DFT results

When the reaction cyclo[CH2CH2CH2CH2CH2CH2CH2CH2]* → cyclo[CH2CH2CH2CH2CH2CH2CH2CH]* + H* on Ru(0001) is calculated with harmonic transition-state theory on RPBE//rev-vdW-DF2, the lg(k$_{rev}$/s⁻¹) at 300 °C, site-normalised, unit coverages is 8.1 and the log10 of the fraction of gas-phase collisions with the surface that lead to reaction at 300 °C is -15.9.
We ran transition-state theory on rev-vdW-DF2//r²SCAN+rVV10 on the reaction Hf(NMe2)4 → C8H23HfN4* + H* (by C-H scission; Hf(NMe2)4 = tetrakis(dimethylamido)hafnium) at a full inhibitor layer of butylphosphonic acid (bound by BuPO3H2 → PC4H10O3* + H*; 3.8 per nm²), less one molecule per cell, on bare C54 TiSi$_2$(001) surface (in-plane cell area 1.57 nm², pressure of the gas 10 Pa) (remark: not checked against measurements; assumes that the H is carried off; the slab has a lower form; with estimated vibrations) and found that its log10(r$_{net}$ / s⁻¹) per site at 150 °C, competing reactions neglected is -12.9, its log10(r$_{net}$ / s⁻¹) per site at 250 °C, competing reactions neglected is -11.8 and its log10(r$_{net}$ / s⁻¹) per site at 350 °C, competing reactions neglected is -11.0.